Simulation summary

We ran harmonic transition-state theory on optB88-vdW//rev-vdW-DF2 on the bond-breaking step BF2* → BF* + F* on boron-precovered molybdenum (321), 23.4 B nm⁻² (supercell area of 1.11 nm²) (remark: the same calculation in rev-vdW-DF2 missed its lab check on clean surfaces' barriers; the surface itself rearranges; the layer rearranges into a lower form than its reference; the layer has a lower arrangement that the search missed; the barrier may be too high, as the path starts above the reactants' lowest state) and found that its log₁₀(k_−1/s⁻¹), reverse step, per site with θ = 1 for each reacting adsorbate, T = 300 °C is 3.7.